Q: What does r²SCAN+rVV10 give for the baddeleyite-structured ZrO2(001)–Au(111) interface?
A: The interfacial spacing d is 2.04 Å.

Task: estimate the r²SCAN+rVV10 result for the AlN(10−10)–Au(001) interface.
Answer: interfacial spacing d 2.12 Å